| formula | symmetry | theory | result |
|---|---|---|---|
| La2Co3As4 | P-4m2 | r2SCAN | La-site Vzz 2.32 ×10²¹ V/m²; EFG asymmetry (La) 0.91; magnitude of the La quadrupole coupling constant 11.6 MHz; highest ν_NQR(La) 2.26 MHz |
| Ca3Co2Ga3 intermetallic | #12 | r2SCAN | Co-site Vzz -2.25 ×10²¹ V/m²; EFG asymmetry (Co) 0.11; magnitude of the Co quadrupole coupling constant 22.8 MHz; highest ν_NQR(Co) 4.89 MHz |
| La3MgCo | Pm-3m | r2SCAN | La-site Vzz 11.2 ×10²¹ V/m²; EFG asymmetry (La) 0.00; magnitude of the La quadrupole coupling constant 55.7 MHz; highest ν_NQR(La) 11.9 MHz; Mg-site Vzz 0.00 ×10²¹ V/m²; Co-site Vzz 0.00 ×10²¹ V/m² |
| cesium tungsten selenide Cs2WSe4 | #62 | r2SCAN+rVV10 | W-site Vzz 1.82 ×10²¹ V/m²; EFG asymmetry (W) 0.81 |
| V2MoSe6 | C2/m | r2SCAN+rVV10 | V-site Vzz -5.05 ×10²¹ V/m²; EFG asymmetry (V) 0.27; magnitude of the V quadrupole coupling constant 6.34 MHz; highest ν_NQR(V) 1.35 MHz; Mo-site Vzz -9.56 ×10²¹ V/m²; EFG asymmetry (Mo) 0.46 |
| Ba3Au4Ga2 intermetallic | #12 | r2SCAN | Ga-site Vzz 8.80 ×10²¹ V/m²; EFG asymmetry (Ga) 0.12; magnitude of the Ga quadrupole coupling constant 36.4 MHz; highest ν_NQR(Ga) 18.2 MHz |
| calcium iridium oxide Ca3IrO6 | #148 | r2SCAN | Ca-site Vzz -1.80 ×10²¹ V/m²; EFG asymmetry (Ca) 0.13; magnitude of the Ca quadrupole coupling constant 1.77 MHz; highest ν_NQR(Ca) 0.379 MHz |
| Ca4N4Se | Pnma | r2SCAN | Se-site Vzz -7.93 ×10²¹ V/m²; EFG asymmetry (Se) 0.67 |
| NaTlAu2Te2 | P-3m1 | r2SCAN+rVV10 | Na-site Vzz 0.11 ×10²¹ V/m²; EFG asymmetry (Na) 0.00; magnitude of the Na quadrupole coupling constant 0.271 MHz; highest ν_NQR(Na) 0.136 MHz; Tl-site Vzz 1.15 ×10²¹ V/m²; EFG asymmetry (Tl) 0.00 |
| Ba2PtIn intermetallic | #38 | r2SCAN | In-site Vzz -1.82 ×10²¹ V/m²; EFG asymmetry (In) 0.11; magnitude of the In quadrupole coupling constant 33.9 MHz; highest ν_NQR(In) 5.65 MHz |
| TlCr5Se8 | C2/m | r2SCAN | Tl-site Vzz -7.85 ×10²¹ V/m²; EFG asymmetry (Tl) 0.41 |
| yttrium aluminum silicide Y2AlSi2 | #71 | r2SCAN | Y-site Vzz -1.76 ×10²¹ V/m²; EFG asymmetry (Y) 0.61; Al-site Vzz -1.76 ×10²¹ V/m²; EFG asymmetry (Al) 0.31; magnitude of the Al quadrupole coupling constant 6.25 MHz; highest ν_NQR(Al) 1.84 MHz |
| copper manganese fluoride Cu2MnF8 | #42 | r2SCAN+U | Mn-site Vzz -3.91 ×10²¹ V/m²; EFG asymmetry (Mn) 0.12; magnitude of the Mn quadrupole coupling constant 31.2 MHz; highest ν_NQR(Mn) 9.33 MHz |
| titanium tin telluride TiSnTe2 | #166 | r2SCAN+rVV10 | Ti-site Vzz -3.21 ×10²¹ V/m²; EFG asymmetry (Ti) 0.00; magnitude of the Ti quadrupole coupling constant 19.2 MHz; highest ν_NQR(Ti) 4.11 MHz; Sn-site Vzz 11.8 ×10²¹ V/m²; EFG asymmetry (Sn) 0.00 |
| sodium thallium magnesium bromide NaTlMgBr6 | #163 | r2SCAN+rVV10 | Mg-site Vzz -0.023 ×10²¹ V/m²; EFG asymmetry (Mg) 0.00; magnitude of the Mg quadrupole coupling constant 0.110 MHz; highest ν_NQR(Mg) 0.033 MHz; Br-site Vzz 24.5 ×10²¹ V/m²; EFG asymmetry (Br) 0.90 |
| rubidium thallium neptunium bromide RbTlNpBr6 | #163 | r2SCAN+U | Br-site Vzz 13.0 ×10²¹ V/m²; EFG asymmetry (Br) 0.40; magnitude of the Br quadrupole coupling constant 96.7 MHz; highest ν_NQR(Br) 49.6 MHz |